reaction Ru(CH2CHCHCH2)(PhEt)* → Ru(PhEt)* + CH2CHCHCH2* on Ru(0001) precovered with 7.5 H per nm², 1.59 nm² cell, PhEt: ethylbenzene by harmonic transition-state theory on RPBE//rev-vdW-DF2 (remark: the barrier may be far too high, as the path may not begin at the reactant's lowest pose; DFT didn't follow the whole path; may be too fast, as any rise to the separated fragments isn't counted) -> base-10 logarithm of the forward reaction rate constant in s⁻¹ at 200 °C -1.1, base-10 logarithm of the forward reaction rate constant in s⁻¹ at 300 °C 1.3, base-10 logarithm of the forward reaction rate constant in s⁻¹ at 400 °C 3.0, log10 of the reactive sticking probability at 300 °C, assuming no blocking by the layer -14.6
reaction Mo(N(CH3)2)4* + O* → Mo(CH3NCH2)(N(CH3)2)3* + OH* on Mo(321) by harmonic transition-state theory on r2SCAN+rVV10//rev-vdW-DF2 (remark: the same calculation in rev-vdW-DF2 missed its lab check on barriers) -> log10(kf/s⁻¹) at 200 °C, per site at unit coverages 3.0, log10(kf/s⁻¹) at 300 °C, per site at unit coverages 4.9, log10(kf/s⁻¹) at 400 °C, per site at unit coverages 6.2, log10 of the reverse rate coefficient in s⁻¹ per surface site at 300 °C, for unit coverages of the reacting species 3.8
surface reaction CH3C(C)(CH3)NH2_ads → CH3C(CH3)NH2_ads + C_ads over Rh(111) by harmonic transition-state theory on RPBE//rev-vdW-DF2 (remark: the barrier may be too low, as DFT didn't follow the whole path) -> base-10 logarithm of the forward reaction rate constant in s⁻¹ at 200 °C 5.3, base-10 logarithm of the forward reaction rate constant in s⁻¹ at 300 °C 6.9, base-10 logarithm of the forward reaction rate constant in s⁻¹ at 400 °C 8.0, log10 of the reverse rate coefficient in s⁻¹ per surface site at 300 °C, for unit coverages of the reacting species 10.5
reaction Si(CH3)3(N(C(CH3)(NCH3))(CH3))* → Si(CH3)2(N(C(CH3)(NCH3))(CH3))* + CH3* on Ir(111) by harmonic transition-state theory on RPBE//rev-vdW-DF2 (remark: the reactant is unbound in this method, so this means little) -> base-10 logarithm of the forward reaction rate constant in s⁻¹ at 200 °C 2.0, base-10 logarithm of the forward reaction rate constant in s⁻¹ at 300 °C 3.7, base-10 logarithm of the forward reaction rate constant in s⁻¹ at 400 °C 4.9
reaction Ti(N(CH3)2)3* → Ti(N(CH3)2)2* + N(CH3)2* on Si-terminated C49-TiSi2(021) (axes a < c < b) by harmonic transition-state theory on RPBE//rev-vdW-DF2 -> base-10 logarithm of the forward reaction rate constant in s⁻¹ at 200 °C 11.9, base-10 logarithm of the forward reaction rate constant in s⁻¹ at 300 °C 12.1, base-10 logarithm of the forward reaction rate constant in s⁻¹ at 400 °C 12.2, log10 of the reverse rate coefficient in s⁻¹ per surface site at 300 °C, for unit coverages of the reacting species 6.8
CH2* + O* -> CH* + OH* on Ni (111) by harmonic transition-state theory on r2SCAN+rVV10//rev-vdW-DF2 (remark: the same calculation in rev-vdW-DF2 missed its lab check on barriers) -> log10(kf/s⁻¹) at 200 °C, per site at unit coverages 1.7, log10(kf/s⁻¹) at 300 °C, per site at unit coverages 3.7, log10(kf/s⁻¹) at 400 °C, per site at unit coverages 5.2, log10 of the reverse rate coefficient in s⁻¹ per surface site at 300 °C, for unit coverages of the reacting species 1.7
elementary step MoOBr4* + * → MoBr4* + O* on tetragonal MoSi2(112) with Si termination by harmonic transition-state theory on rev-vdW-DF2 (remark: this method missed its lab check on barriers; the surface itself rearranges; a lower path, on which other bonds change too, may exist; only an estimate, as no saddle converged) -> base-10 logarithm of the forward reaction rate constant in s⁻¹ at 200 °C 8.7, base-10 logarithm of the forward reaction rate constant in s⁻¹ at 300 °C 9.3, base-10 logarithm of the forward reaction rate constant in s⁻¹ at 400 °C 9.7